Nb2N (space group P-31m), Ge migration by the interstitial mechanism
functional: DFT-r2SCAN
Bader charge on Ge at the saddle point: -0.85 e
m_Ge at the TS: 0 μB
relaxation volume at the saddle point: 16.5 Å3
shortest Ge–Nb separation in the transition-state geometry: 2.27 Å
shortest Ge–N separation in the transition-state geometry: 2.78 Å

monoclinic ZrO₂ (space group P2₁/c, monoclinic), germanium incorporated on the zirconium sublattice neighboring germanium incorporated on the zirconium sublattice, charge 0, atom: Ge with 5 O at 1.83 to 1.95 Å, part of the defect
functional: DFT-r2SCAN
ground-state Bader charge of Ge: 2.45 e